Calculated properties

the study of adsorption in HSE06 (starting from r2SCAN's structures) run on (11-20) HgIn4P4S surface in No. 160 finished: E_ads(O) from HSE06 = 1.00 eV, E_ads(S) from HSE06 = 0.10 eV, HSE06 adsorption energy of O relative to that of S = 0.90 eV
the study of adsorption in HSE06 (starting from r2SCAN's structures) run on (001) SmNbSi surface in No. 129 finished: E_ads(O) from HSE06 = -1.434 eV
the study of adsorption in HSE06 (starting from r2SCAN+rVV10's structures) run on (010) BaAg2SiTe4 surface in No. 23 finished: E_ads(O) from HSE06 = 0.73 eV, E_ads(S) from HSE06 = 0.30 eV, HSE06 adsorption energy of O relative to that of S = 0.43 eV
the study of adsorption in HSE06 (starting from r2SCAN's structures) run on (210) HfWSi surface in No. 62 finished: E_ads(O) from HSE06 = -1.97 eV
the study of adsorption in HSE06 (starting from r2SCAN's structures) run on (0001) Zr2Al3C4 surface in No. 194 finished: E_ads(O) from HSE06 = -0.897 eV
the study of adsorption in HSE06 (starting from r2SCAN's structures) run on Nb3Tc in P4/mmm, (110) surface finished: E_ads(O) from HSE06 = -2.563 eV
the study of adsorption in HSE06 (starting from r2SCAN's structures) run on TlAgS in Pnma, (001) surface finished: E_ads(O) from HSE06 = 1.96 eV, E_ads(S) from HSE06 = 0.56 eV, HSE06 adsorption energy of O relative to that of S = 1.40 eV
the study of adsorption in HSE06 (starting from r2SCAN's structures) run on (0001) ZrNb2C2 surface in No. 166 finished: E_ads(O) from HSE06 = -2.282 eV
the study of adsorption in HSE06 (starting from r2SCAN+rVV10's structures) run on (11-20) CdAlSbTe surface in No. 160 finished: E_ads(O) from HSE06 = -0.02 eV, E_ads(S) from HSE06 = -0.33 eV, HSE06 adsorption energy of O relative to that of S = 0.31 eV
the study of adsorption in HSE06 (starting from r2SCAN+rVV10's structures) run on (110) ordered Cd0.5Zn0.5Te surface in No. 122 finished: E_ads(O) from HSE06 = 2.13 eV, E_ads(S) from HSE06 = 0.79 eV, HSE06 adsorption energy of O relative to that of S = 1.35 eV
the study of adsorption in HSE06 (starting from r2SCAN+rVV10's structures) run on YBiS3 in P21/m, (10-1) surface finished: E_ads(O) from HSE06 = 1.29 eV, E_ads(S) from HSE06 = 0.13 eV, HSE06 adsorption energy of O relative to that of S = 1.15 eV
the study of adsorption in HSE06 (starting from r2SCAN's structures) run on (210) SrGa2As2 surface in No. 10 finished: E_ads(O) from HSE06 = 0.10 eV, E_ads(S) from HSE06 = -0.41 eV, HSE06 adsorption energy of O relative to that of S = 0.50 eV